PBE0-D3(BJ)//ωB97X-D3(BJ) gives the gas-phase dissociative ionization e⁻ + GaMe3(NMe3) → GaMe3⁺ + NMe3 + 2 e⁻ (remark: not checked against measurements) a thermochemical threshold energy at 0 K of 9.27 eV.